compound  symmetry  case  theory  remark  surface energy γ [J m-2]  measured
Heusler Ru<sub>2</sub>FeSi(1 1 0) surface  -  8.3 Å film  PET-OMat-S (machine-learned potential)  -  2.1  -
α-quartz SiO<sub>2</sub>(0001) surface  -  9.1 Å film  rigid-ion Morse (force field)  -  2.6  SiO2 (quartz, P3121): mean surface energy 0.78 J/m² (powder)
BaAl4  I4/mmm  (100) surface, 11.3 Å film  PBEsol  -  0.9  -
hcp Pd(10-10) surface  P6<sub>3</sub>/mmc  19.2 Å film  BLYP  doubtful  0.9  Pd (fcc, Fm-3m): mean surface energy 2.1 J/m²
Mo<sub>2</sub>N(11-20) surface  R-3m  4.3 Å film  PET-MAD-S 1.6 (machine-learned potential)  -  3.0  -
wurtzite GaAs(10-10) surface  -  10.4 Å film  PBE+D3(BJ)  doubtful: it includes the strain energy of another functional's geometry  0.7  GaAs (F-43m): surface energy 0.76 J/m² (single crystal, (110) face, double cantilever beam)
FeB-type HfSi(0 0 1) surface  -  10.4 Å film  PBEsol  -  2.6  -
TiNiGeV(1 0 0) surface  Pmn2<sub>1</sub>  4.2 Å film  optB86b-vdW  doubtful: it includes the strain energy of another functional's geometry  1.9  -
Na<sub>2</sub>TaNbO<sub>6</sub>(11-20) surface  R-3  5.5 Å film  PBE  -  0.7  -
BeZn2SSe2  P3m1  (11-20) surface, 5.7 Å film  PBEsol  -  0.4  -
TaWN<sub>2</sub>(1 0 0) surface  Imm2  5.8 Å film  r2SCAN  -  2.6  -
In<sub>3</sub>Ga<sub>2</sub>PAs<sub>4</sub>(1 0 0) surface  Imm2  8.4 Å film  PET-OMAD-S (machine-learned potential)  -  0.6  -
Ni3Al4  C2/m  (001) surface, 6.2 Å film  r2SCAN  doubtful: it includes the strain energy of another functional's geometry  2.3  -
zinc-blende GaSb(1 1 0) surface  F-43m  4.4 Å film  TPSS  doubtful: it includes the strain energy of another functional's geometry  0.4  -
SrNi2Ge2  I4/mmm  (100) surface, 8.4 Å film  PET-OMat-S (machine-learned potential)  -  0.9  -
Al2Cu  P2/m  (001) surface, 19.7 Å film  PBEsol  -  1.1  -
Cu<sub>2</sub>GaAlO<sub>4</sub>(0 1 0) surface  C2/m  7.4 Å film  PBE  -  1.1  -
TiSi2-type TiGe<sub>2</sub>(1 0 0) surface  -  6.2 Å film  r2SCAN+D3(BJ)-ATM  -  1.9  -
MoNi3  Pmmn  (100) surface, 6.3 Å film  PET-OMAD-S (machine-learned potential)  -  2.5  -
Fe<sub>3</sub>NiB<sub>2</sub>(1 1 0) surface  Fmm2  5.3 Å film  MACE-MPA-0 (machine-learned potential)  -  2.7  -
SnGeSeTe(11-20) surface  R3m  6.3 Å film  r2SCAN  -  0.4  -
Zn<sub>3</sub>S<sub>2</sub>Se(11-20) surface  P3m1  5.8 Å film  PBE+D3(BJ)  doubtful: it includes the strain energy of another functional's geometry  0.6  -
MoAl<sub>2</sub>(0 1 0) surface  Cmmm  6.1 Å film  PW91  doubtful: it includes the strain energy of another functional's geometry  1.8  -
orthorhombic NiGe(0 0 1) surface  -  11.5 Å film  PET-OMat-S (machine-learned potential)  -  1.2  -
Ga2AlAs3  P3m1  (11-20) surface, 8.1 Å film  PBE  -  0.6  -
Ti2NbN3  Immm  (010) surface, 4.3 Å film  RPBE  doubtful: it includes the strain energy of another functional's geometry  0.9  -
Ta<sub>2</sub>NbN<sub>3</sub>(10-10) surface  P-62m  13.5 Å film  PET-OMat-S (machine-learned potential)  -  2.8  -
CoNiSi<sub>4</sub>(11-20) surface  R-3m  7.6 Å film  LDA  doubtful: it includes the strain energy of another functional's geometry  1.9  -
Mo<sub>6</sub>C<sub>5</sub>(1 1 0) surface  C2/m  13.3 Å film  PBE  -  1.9  -
rock-salt ZnO(0 0 1) surface  -  6.4 Å film  LDA (VWN)  doubtful: it includes the strain energy of another functional's geometry  1.0  -
Al<sub>6</sub>AsP<sub>2</sub>Sb<sub>3</sub>(0 1 0) surface  Cm  12.4 Å film  PBEsol  -  0.6  -
VCrMo2N4  P-3m1  (11-20) surface, 5.6 Å film  SevenNet-0 (machine-learned potential)  -  1.5  -